Simulation summary

| Formula | System | Theory | Remark | Result |
|---|---|---|---|---|
| amorphous Si3N4 with 4.3 NH2 and 4.3 NH per nm² | reaction [C4H6O2]H* + RuO4 → [C4H6O2]ORuO2(OH)* at a full inhibitor layer of butanoic acid (bound by nPrCOOH + NH2* → C4H7O2* + NH3; 4.3 per nm²), 1.16 nm² cell, gas at 10 Pa | transition-state theory on rev-vdW-DF2//r2SCAN+rVV10 | not checked against measurements; its edge-sharing tetrahedra may be unusually reactive; one patch of a glass that a learned potential made; the slab has a lower form; with estimated vibrations | Arrhenius activation energy of the reaction from the adsorbed state (250 °C) 1.00 eV; log10 of the rate constant of the reaction from the adsorbed state in s⁻¹ (250 °C) 2.8; log10 of the reverse rate constant in s⁻¹ (250 °C) -2.9; log10 of the reaction probability per collision (250 °C) -9.4 |
| bare Ru(0001) | reaction Hf(MeCp)2Me(OMe) → C14H19HfO* + H* (by C-H scission; Hf(MeCp)2Me(OMe) = methoxo(methyl)bis(methylcyclopentadienyl)hafnium) at a full inhibitor layer of 3-hexyne (bound by hexyne → C6H9* + ½ H2; 3.2 per nm²), less one molecule per cell,, 1.57 nm² cell, gas at 10 Pa | transition-state theory on rev-vdW-DF2//r2SCAN+rVV10 | not checked against measurements; with estimated vibrations | Arrhenius activation energy of the reaction from the adsorbed state (250 °C) 0.75 eV; log10 of the rate constant of the reaction from the adsorbed state in s⁻¹ (250 °C) 3.2; log10 of the reverse rate constant in s⁻¹ (250 °C) 7.7; log10 of the reaction probability per collision (250 °C) -11.7 |
| amorphous HfO₂ with 6.7 OH per 100 Å² of surface | reaction O-H* + Hf(NMe2)4 → O-Hf(NMe2)3* + HNMe2 (Hf(NMe2)4 = tetrakis(dimethylamido)hafnium) at a full inhibitor layer of aniline (bound by aniline + OH* → C6H6N* + H2O; 4.2 per nm²), less one molecule per cell,, surface cell area 1.19 nm², p = 10 Pa | transition-state theory on HSE06-D3(BJ)//r2SCAN+rVV10 | not checked against measurements; a surface atom is drawn up, over an unknown barrier; an unconfirmed saddle; one patch of a glass that a learned potential made; with estimated vibrations | Arrhenius activation energy of the reaction from the adsorbed state (250 °C) 1.32 eV; log10 of the rate constant of the reaction from the adsorbed state in s⁻¹ (250 °C) -3.4; log10 of the reverse rate constant in s⁻¹ (250 °C) 6.4; log10 of the reaction probability per collision (250 °C) -13.9 |
| amorphous Al₂O₃ with 7.2 OH per 100 Å² of surface | reaction [C2H5O]* + Mo(PhEt)2 → [C2H5O]Mo(PhEt)* + PhEt (Mo(PhEt)2 = bis(ethylbenzene)molybdenum) at a full inhibitor layer of ethanol (bound by EtOH + OH* → C2H5O* + H2O; 5.4 per nm²), surface cell area 1.11 nm², p = 10 Pa | transition-state theory on optB88-vdW//r2SCAN+rVV10 | not checked against measurements; an unconfirmed saddle; crowded by its periodic images; one patch of a glass that a learned potential made; the slab has a lower form; with estimated vibrations | Arrhenius activation energy of the reaction from the adsorbed state (250 °C) 2.70 eV; log10 of the rate constant of the reaction from the adsorbed state in s⁻¹ (250 °C) -13.8 |
| bare W(110) | reaction HfCp(NMe2)3 → C11H22HfN3* + H* (by C-H scission; HfCp(NMe2)3 = (cyclopentadienyl)tris(dimethylamido)hafnium) at a full inhibitor layer of acetic acid (bound by AcOH → C2H3O2* + ½ H2; 7.4 per nm²), 1.48 nm² cell, gas at 10 Pa | transition-state theory on rev-vdW-DF2//r2SCAN+rVV10 | not checked against measurements; from a constrained structure, not a true saddle; the inhibitors move aside, over an unknown barrier; with estimated vibrations | Arrhenius activation energy of the reaction from the adsorbed state (250 °C) 4.26 eV; log10 of the rate constant of the reaction from the adsorbed state in s⁻¹ (250 °C) -32.8; log10 of the reaction probability per collision (250 °C) -48.1 |
| amorphous SiO₂ with 4.1 OH per 100 Å² of surface | reaction O-H* + MoO2Cl2 → O-MoO2Cl* + HCl at a full inhibitor layer of butanoic acid (bound by nPrCOOH + OH* → C4H7O2* + H2O; 3.4 per nm²), less one molecule per cell,, surface cell area 1.45 nm², p = 10 Pa | transition-state theory on HSE06-D3(BJ)//r2SCAN+rVV10 | not checked against measurements; one patch of a glass that a learned potential made; the slab has a lower form; with estimated vibrations | Arrhenius activation energy of the reaction from the adsorbed state (400 °C) 0.52 eV; log10 of the rate constant of the reaction from the adsorbed state in s⁻¹ (400 °C) 9.3; log10 of the reverse rate constant in s⁻¹ (400 °C) 11.4; log10 of the reaction probability per collision (400 °C) -2.8 |
| bare TiN(100) | reaction Ru(C6H6)(chd) → Ru(chd)* + C6H6* (Ru(C6H6)(chd) = (benzene)(1,3-cyclohexadiene)ruthenium) at a full inhibitor layer of acetylacetone (enol) (bound by Hacac → C5H7O2* + ½ H2; 3.4 per nm²), less one molecule per cell,, 1.78 nm² cell, gas at 10 Pa | transition-state theory on optB88-vdW//r2SCAN+rVV10 | not checked against measurements; from a constrained structure, not a true saddle; its electronic state is in doubt; with estimated vibrations | Arrhenius activation energy of the reaction from the adsorbed state (250 °C) 1.47 eV; log10 of the rate constant of the reaction from the adsorbed state in s⁻¹ (250 °C) -1.1; log10 of the forward rate per site in s⁻¹, ignoring the reverse reaction (250 °C) -8.8 |
| clean platinum (111) surface | reaction MoO2Cl2 → MoO2Cl* + Cl* at a full inhibitor layer of trimethoxy(propyl)silane (bound by Si(nPr)(OMe)3 → SiC6H15O3* + ½ H2; 1.8 per nm²), surface cell area 1.67 nm², p = 10 Pa | transition-state theory on optB88-vdW//r2SCAN+rVV10 | not checked against measurements; from a constrained structure, not a true saddle; the top may be a constrained point on the way into the layer; with estimated vibrations | Arrhenius activation energy of the reaction from the adsorbed state (400 °C) 0.24 eV; log10 of the rate constant of the reaction from the adsorbed state in s⁻¹ (400 °C) 11.3; log10 of the reverse rate constant in s⁻¹ (400 °C) 8.6; log10 of the forward rate per site in s⁻¹, ignoring the reverse reaction (400 °C) 2.6 |
| clean copper (111) surface | reaction [C2H5S]* + Hf(NMe2)4 → NMe2* + [C2H5S]Hf(NMe2)3 (Hf(NMe2)4 = tetrakis(dimethylamido)hafnium) at a full inhibitor layer of ethanethiol (bound by EtSH → C2H5S* + ½ H2; 6.1 per nm²), surface cell area 1.48 nm², p = 10 Pa | transition-state theory on optB88-vdW//r2SCAN+rVV10 | not checked against measurements; a higher saddle may lie on the way; a surface atom is drawn up, over an unknown barrier; an inhibitor lifts off the surface, over an unknown barrier; from a constrained structure, not a true saddle; includes a rearrangement of the surface; the top may be a constrained point on the way into the layer; with estimated vibrations | Arrhenius activation energy of the reaction from the adsorbed state (250 °C) 2.41 eV; log10 of the rate constant of the reaction from the adsorbed state in s⁻¹ (250 °C) -13.3; log10 of the reverse rate constant in s⁻¹ (250 °C) 5.8; log10 of the reaction probability per collision (250 °C) -26.8 |
| hydroxylated monoclinic ZrO2(-111), with 4.5 bridging OH per nm² | reaction O-[C4H12NSi]* + Hf(NMe2)4 → O-Hf(NMe2)3* + [C4H12NSi]NMe2* (Hf(NMe2)4 = tetrakis(dimethylamido)hafnium) at a full inhibitor layer of bis(dimethylamino)dimethylsilane (bound by SiMe2(NMe2)2 + H* → SiC4H12N* + C2H7N; 2.3 per nm²), 1.33 nm² cell, gas at 10 Pa | transition-state theory on r2SCAN+rVV10 | not checked against measurements; from a constrained structure, not a true saddle; the reference layer relaxed to a lower form; with estimated vibrations | Arrhenius activation energy of the reaction from the adsorbed state (250 °C) 3.84 eV; log10 of the prefactor of the reaction from the adsorbed state in s⁻¹ (250 °C) 7.1; log10 of the rate constant of the reaction from the adsorbed state in s⁻¹ (250 °C) -30.0; log10 of the reaction probability per collision (250 °C) -44.6 |
| clean molybdenum (110) surface | reaction GaMe3 → C3H8Ga* + H* (by C-H scission; GaMe3 = trimethylgallium) at a full inhibitor layer of butanethiol (bound by BuSH → C4H9S* + ½ H2; 5.9 per nm²), less one molecule per cell,, surface cell area 1.54 nm², p = 10 Pa | transition-state theory on r2SCAN+rVV10 | not checked against measurements; from a constrained structure, not a true saddle; the top may be a constrained point on the way into the layer; with estimated vibrations | Arrhenius activation energy of the reaction from the adsorbed state (250 °C) 1.00 eV; log10 of the prefactor of the reaction from the adsorbed state in s⁻¹ (250 °C) 12.1; log10 of the rate constant of the reaction from the adsorbed state in s⁻¹ (250 °C) 2.4; log10 of the reaction probability per collision (250 °C) -11.2 |